## Mo8Cr2NbTa (space group C2/m)
AM05 results
density of states N(E) averaged over approximately EF ± 0.4 eV: 0.612 states/eV per atom